Task: estimate the GLLB-SC result for barium bismuth tantalum oxide (Ba2BiTaO6) (Pmm2, No. 25) (remark: doubtful).
Answer: electron effective mass m* 1.62 m₀

Task: estimate the GFN1-xTB (tight binding) result for Nb3 Se7 Te1 W1 (P3m1, No. 156) (-1.5% (0001) biaxial strain).
Answer: calculated VBM–CBM gap 0.00 eV